Q: What does LAK on r2SCAN geometries give for an O atom (bonded to 1 Ga and 3 Zn; 3.65 Å from the defect) at interstitial H (charge -1; as a hydroxyl; nearest metals Ga at 2.6 Å, Zn at 2.6 Å, Zn at 2.7 Å, In at 3.0 Å and Ga at 3.2 Å) in non-crystalline InGaZnO4 (remark: such values missed their lab check; a learned potential made the glass; it may ionize in a larger cell; metals trap two of the electrons, and in HSE06 such forms are almost never as stable as charge +1; includes a lasting rearrangement of the glass)?
A: The ¹⁷O quadrupolar coupling constant C_Q is 2.73 MHz.